Formula	Symmetry	Case	Functional	Remark	Result
ε-NbN	-	P = 1.5 GPa	DFT (PBEsol)	-	density of states within about 0.2 eV of the Fermi level 0.561 states/eV per atom
Hg3BeS4	R3m	-	r2SCAN meta-GGA	-	hole mass (harmonic mean over directions) 0.161 m_e
4H-GeC	P6$_3$mc	-4.5% axial strain along [0001] at fixed cross-section	r2SCAN+D3(BJ)-ATM	without LO-TO splitting	highest zone-center phonon 862 cm⁻¹
CTe2	Pbcn	-2.4% biaxial strain in the (001) plane	r2SCAN+D3(BJ)	-	volume 33.9 Å³ per atom
Ta$_2$Se$_5$	Cmmm	-	DFT (PBEsol)	-	formation energy -0.36 eV per atom
In2TeSe	P-6m2	-	PBE0	-	calculated smallest direct gap 1.334 eV
CaMgPt$_4$	F$\bar{4}$3m	in the CaMgNi$_4$ lattice	r2SCAN meta-GGA	-	density of states within about 0.2 eV of the Fermi level 0.657 states/eV per atom
Ga2Al4N3P3	Cm	+1% biaxial strain in the (100) plane	PET-OMAD-S (machine-learned potential)	-	energy relative to the unstrained cell 1.989 meV/atom; mean in-plane stress, positive in tension 2.131 GPa